Computed values

| formula | symmetry | system | method | result |
|---|---|---|---|---|
| Ni2Pd6Te | Cmmm, no. 65 | - | GGA-PBEsol | atomic volume 15.2 Å³ per atom |
| Ca2Pd2O5 | P21/m, no. 11 | - | r²SCAN | net magnetization 0.00 Bohr magnetons per atom |
| LaTa5N4 | C2/m | compare: mixture | BEEF-vdW against the same mixture relaxed again | ΔE vs. competing-phase mixture (BEEF-vdW) 57 meV per atom |
| Ba3Y2Ir2O12 | Pn-3m, no. 224 | - | r²SCAN | shear modulus μ 79 GPa; Young's modulus of elasticity 200 GPa |
| Cu2NiF8 | Pbcn, no. 60 | - | r2SCAN+U | shear modulus μ 52 GPa; Young's modulus of elasticity 131 GPa |
| Mn3CoP3 | P4/nmm, no. 129 | - | r2SCAN+rVV10 | net magnetization 0.00 Bohr magnetons per atom |
| Hf2Mo2C3 | C2/m, no. 12 | - | r²SCAN | E_form -0.63 eV atom⁻¹ |
| VMnCoGa | F-43m, no. 216 | - | r²SCAN | atomic volume 12.3 Å³ per atom |